First-principles data

HSE06 predicts that Cd2ZnHg3S5Te in P1, triclinic has a mixing enthalpy with respect to P3 Cd2Zn4S5Te and P3 Cd2Hg4S5Te of -0.245 meV per atom.